DFT results

crystal; system; functional; remark; result
the aqueous oxidation of the Ge-H bond of Ge(SiH3)3-H (a cluster model of SiGe) by H2O2 with NH3; 3 further explicit waters, etchant at 1 mol/L, its parts already together, one-step oxidation; ωB97M-V/SMD//B3LYP-D4; this method missed its lab check; "relative Gibbs energy of the pre-reactive complex (25 °C, separated reactants as zero) 28.6 kJ mol⁻¹; ΔG of the product complex vs. separated reactants (25 °C) -321.3 kJ mol⁻¹"
hydrogenated amorphous silicon carbide (a-SiC:H, 42 at.% H, Si₄₀C₄₄H₆₀ cell); reaction Si-Si + H2S → Si-SH + H-Si of one molecule with one Si-Si bond, at one 2.39 Å bond picked for a low product, with the attacked Si bonded to 2 C and 2 Si, and the leaving Si to 1 H, 2 C and 1 Si at angles of 98°, 116° and 116° to the bond; r²SCAN+rVV10; "not checked against measurements; the glass is a bond-switching model"; E(pre-reaction complex) − E(empty glass) − E(free molecule) 0.32 eV